Computed values

At the r2SCAN shifted to the HSE06 gap level, monoclinic Cu$_{3}$P$_{11}$ (Cm, #8) shows a long-wavelength refractive index of 3.42, an electronic dielectric constant of 11.7, an optical constant n at 589 nm of 4.16, a birefringence Δn at long wavelengths of 0.026, a Δn(589 nm) of 0.075 and a photon energy hν at the 1 per micron onset of direct absorption of 1.89 eV.
According to r2SCAN+U+rVV10 shifted to the HSE06 gap, tetragonal Pa$_{6}$FeCl$_{15}$ (I4/mmm, #139) has a long-wavelength refractive index of 2.44, an electronic dielectric constant of 5.97, an optical constant n at 589 nm of 2.17, a birefringence Δn at long wavelengths of 0.082, a Δn(589 nm) of 0.407 and a photon energy hν at the 1 per micron onset of direct absorption of 1.19 eV.